Simulation summary

Within MACE-MPA-0+D3(BJ) (machine-learned potential), a sheet of Y2Bi2Se3Te3 in Cm (1 layer) is found to have an energy of cleavage of 0.44 J m⁻².